Calculated properties

| crystal | symmetry | case | theory | remark | result |
|---|---|---|---|---|---|
| gaseous Co(SiCl3)(CO)4 | - | name: tetracarbonyl(trichlorosilyl)cobalt | binary-encounter-Bethe (BEB) theory on G0W0 levels//ωB97X-D3(BJ) | not checked against measurements | maximum total ionisation cross section by electron impact 26.9 Å²; incident electron energy at maximum ionization cross section 88 eV |
| amorphous In-Zn oxide (In:Zn = 2:1) | - | O atom (bonded to 3 In; 3.34 Å from the defect) at an O vacancy with one H 3.1 Å away (charge -1; as H on metal; the missing O was bonded to 3 In; the metals nearest to the vacant site are In at 1.5 Å, In at 2.1 Å, In at 2.4 Å, Zn at 2.4 Å and In at 3.6 Å) | LAK on r2SCAN geometries | such values missed their lab check; a learned potential made the glass; it may ionize in a larger cell; metals trap two of the electrons, and in HSE06 such forms are almost never as stable as charge +1; includes a lasting rearrangement of the glass | electric quadrupole coupling constant C_Q of the O-17 nucleus 3.55 MHz |
| gas-phase addition W((CH3)3CN)2(N(CH3)2)2 + H2 → WH((CH3)3CNH)((CH3)3CN)(N(CH3)2)2 | - | - | ωB97M-V//ωB97X-D3(BJ) | not checked against measurements | ΔrH(298 K) 18.0 kJ/mol; ΔGr at 1 bar and 100 °C 65.1 kJ/mol; ΔGr at 1 bar and 200 °C 77.9 kJ/mol; ΔGr at 1 bar and 300 °C 90.8 kJ/mol; ΔGr at 1 bar and 400 °C 103.8 kJ/mol |
| zinc blende InP | #216 | beryllium–oxygen defect pair (BeIn–OP), in its lowest form at each charge | r²SCAN | - | relaxation volume of the defect with charge 0 -31.5 Å^3; biaxial strain coefficient of the formation energy, (001) plane, tensile strain positive, charge state q = 0 122 meV/%; lowest slope of formation energy vs. tensile strain among defect orientations, uniaxial stress along [110], charge 0 20 meV/%; highest slope of formation energy vs. tensile strain among defect orientations, uniaxial stress along [110], charge 0 101 meV/% |